compound	system	method	Voronoi spin population of the atom [electrons]
c-Si	pair made of a substitutional Pt dopant and interstitial C ($\mathrm{Pt_{Si}}$–$\mathrm{C_{i}}$), charge +1, spin 1/2, about Cs symmetry, nucleus: Pt with 5 Si at 2.40 to 2.68 Å, part of the defect, 3.6 Å from the atom with the most spin	r2SCAN on HSE06 geometries	0.005